DFT results

According to SevenNet-l3i5 (machine-learned potential), BaSrAu2Si2 in P-6m2 (1 + 1 superlattice) has a C44 of 21.25 GPa, an isotropic Poisson ratio (VRH) of 0.347, a polycrystalline longitudinal elastic wave velocity v_l of 3.469 km s⁻¹, a polycrystalline transverse sound velocity of 1.680 km s⁻¹ and an elastic Debye temperature θ_D of 188.6 K.
At the PET-OMat-S (machine-learned potential) level, Sb2SiZn in I-42d shows a C44 of 39.91 GPa, a largest normal-mode wavenumber at the simulation cell's Brillouin-zone center of 328.5 1/cm, an isotropic Poisson ratio (VRH) of 0.241, a polycrystalline longitudinal elastic wave velocity v_l of 4.291 km s⁻¹, a polycrystalline transverse sound velocity of 2.505 km s⁻¹ and an elastic Debye temperature θ_D of 271.3 K.
At the PET-OMat-S (machine-learned potential) level, Li2WS3 in R-3c shows a C44 of 67.48 GPa, a largest normal-mode wavenumber at the simulation cell's Brillouin-zone center of 435.7 1/cm, an isotropic Poisson ratio (VRH) of 0.214, a polycrystalline longitudinal elastic wave velocity v_l of 5.433 km s⁻¹, a polycrystalline transverse sound velocity of 3.278 km s⁻¹ and an elastic Debye temperature θ_D of 434.4 K.